Computed values

Calculations on the reaction Ir(EtCp)(chd)* → Ir(chd)* + (EtCp)* on Ir(111) precovered with 1.2 (EtCp) per nm² (1.61 nm² cell, chd: 1,3-cyclohexadiene) with harmonic transition-state theory on rev-vdW-DF2 (remark: this method missed its lab check on clean surfaces' barriers; any barrier to entering the layer is left out; DFT didn't follow the whole path; the saddle is mainly another motion than the bond's breaking; may be too fast, as any rise to the separated fragments isn't counted) yield a log10 of the probability of reaction per impinging gas molecule at 300 °C, provided the layer does not block it of -2.8. With harmonic transition-state theory on optB88-vdW//rev-vdW-DF2, we obtain for the reaction Mo((CH3)3CN)2(N(CH3)2)2* → Mo((CH3)3CN)2(N(CH3)2)* + N(CH3)2* on Mo(110) precovered with 9.1 NH per nm² (1.75 nm² cell) (remark: the same calculation in rev-vdW-DF2 missed its lab check on clean surfaces' barriers; the layer rearranges into a higher form than its reference, and a lower one may exist; may be too fast, as any rise to the separated fragments isn't counted) a log10 of the probability of reaction per impinging gas molecule at 300 °C, provided the layer does not block it of -10.3. Calculations on the reaction Ru(acac)3* → Ru(CH3C(O)CHC(CH2)O)(acac)2* + H* on Ru(0001) precovered with 12.6 Si per nm² (1.59 nm² cell, acac: acetylacetonate) with harmonic transition-state theory on r2SCAN+rVV10//rev-vdW-DF2 (remark: the same calculation in rev-vdW-DF2 missed its lab check on clean surfaces' barriers; the layer has a lower arrangement that the search missed; the barrier may be far too high, as the path may not begin at the reactant's lowest pose; the surface itself rearranges; the layer rearranges into a lower form than its reference; the search may have missed a lower arrangement of the layer; only an estimate, as no saddle converged; may be too fast, as any rise to the separated fragments isn't counted) yield a log10 of the reactive sticking probability at 300 °C of -0.2. With harmonic transition-state theory on r2SCAN+rVV10//rev-vdW-DF2, we obtain for the reaction Rh(acac)(cod)* → Rh(CH3C(O)CHC(CH2)O)(cod)* + H* on Rh(111) precovered with 2.5 CH3 per nm² (1.57 nm² cell, acac: acetylacetonate, cod: 1,5-cyclooctadiene) (remark: the same calculation in rev-vdW-DF2 missed its lab check on clean surfaces' barriers; the search may have missed a lower arrangement of the layer; any barrier to entering the layer is left out; the slab's lower magnetic state isn't used; may be too fast, as any rise to the separated fragments isn't counted) a log10 of the probability of reaction per impinging gas molecule at 300 °C, provided the layer does not block it of 0.0.